Formula	Space group	Case	Method	WF [eV]
AgPSe(011) surface	Pnma	-	r2SCAN+rVV10	5.37
vanadium germanide VGe	P213	(100) face	r2SCAN	4.23
HfMnSiH(102) surface	P4/nmm	-	r2SCAN	3.81
tantalum nitride Ta3N4	I-43d	(110) face	r2SCAN	3.73